r2SCAN+rVV10//rev-vdW-DF2 run on CCHCCH(O)CH2CH2CC(a) → CCCH2CH2CH(C)O(a) + CHC(a) on the iridium (100) surface (remark: not checked against measurements) finished: reaction energy relative to isolated adsorbed species, without coadsorbate interactions = 0.06 eV